Simulation summary

MgInGaO4 (space group #160) / r2SCAN / In 5s orbital occupancy per atom 0.6 / In 5s-band center vs. VBM (occupied states) -4.16 eV / In 5p orbital occupancy per atom 0.7 / In 5p-band center vs. VBM (occupied states) -2.50 eV / Ga 4s orbital occupancy per atom 0.5 / Ga 4s-band center vs. VBM (occupied states) -5.53 eV